DFT results

Crystal; Symmetry; Functional; Atomic volume [Å³ per atom]
Ta2Fe2La3O12; P1, triclinic; DFT (PBE); 13
Mn7Co3O16; Pm, monoclinic; r2SCAN+U; 10
Sr2RuH4; Cmcm; r2SCANh; 16
UInBa2O6; Fm-3m, cubic; r2SCAN+U; 16
BaMnZnP2; I-4m2; r2SCAN meta-GGA; 21
Gd2AsI2; P-3m1, trigonal; r2SCAN+rVV10; 32
CoIBr; Cc; r2SCAN meta-GGA; 34
radium carbonate; P6_3mc, hexagonal; r2SCAN meta-GGA; 16
LaYOs4P4; P4/mmm; r2SCAN meta-GGA; 17
CrBa3O5; I4/mcm, tetragonal; r2SCAN+U+rVV10; 17
Sr2CoIrO6; Fm-3m; r2SCAN meta-GGA; 12
potassium germanium chloride; P2_12_12_1, orthorhombic; r2SCAN+rVV10; 28